Simulation summary

Al2Ir3Mn (P-3m1), up-down-up-down spin configuration by r2SCAN => net magnetic moment μ 0.0 μ_B/atom
Cu2C3S3 (P-1) by PBEsol => E_f 0.0 eV/atom
Ba5Ca2Sr3Zn2 (I4mm), I4mm ordered phase, 47% dissimilar pairs by r2SCAN => cell volume per atom 49 Å3/atom
CoCuTi (P4/nmm) by MACE-MPA-0 (machine-learned potential) => lowest q = 0 optical phonon frequency ν_opt (minus sign if imaginary) 92.44 cm⁻¹
D019 Ti3In (P63/mmc), +1% biaxial strain in the (0001) plane by HSE06 => theoretical bandgap 0.0 eV
Fe3Pd5 (Cmmm), FM state by LDA (remark: doubtful: it includes the strain energy of another functional's geometry) => E_f 0.0 eV/atom
CrN2W (Pmm2), +1.6% biaxial strain parallel to (001) by r2SCAN => a 2.800 angstrom, lattice constant b 2.832 angstrom, lattice constant c 4.759 angstrom, D_calc 11.61 g cm⁻³, mean nearest-neighbor separation 2.121 angstrom, shortest bond length from W to its first coordination sphere 2.116 angstrom
BiInTe (Pnma) by PBEsol (remark: doubtful: the gap is so narrow that the bands may be inverted) => electron effective mass 0.20 m₀
InPtSr (Pnma) by HSE06 => electronic density of states near the Fermi level (within about 0.4 eV) 0.434 states/eV per atom
MgLaYAl (P-43m) by vdW-DF2 => electronic density of states near the Fermi level (within about 0.4 eV) 0.844 states/eV per atom, Voigt–Reuss–Hill shear modulus 24.55 GPa, Hill-averaged Young's modulus 61.87 GPa, largest normal-mode wavenumber at the simulation cell's Brillouin-zone center 221.7 cm⁻¹, E − E(F-43m ordering) 11.64 meV per atom, VRH Poisson's ratio 0.260
CrFeTa2 (Pm-3m) by r2SCAN (remark: doubtful: the run may have ended in a false, metastable or unconverged electronic or spin state) => net magnetic moment μ 0.2 μ_B/atom
HfNiRuZr (P4mm) by TASK => electronic density of states near the Fermi level (within about 0.2 eV) 0.640 states/eV per atom, average band velocity magnitude at EF 4.284 10⁵ m/s